{"compound": "BaCa3Zr4O12", "space_group": "P-42m", "method": "DFT (PBEsol)", "volume [Å³/atom]": 13.4}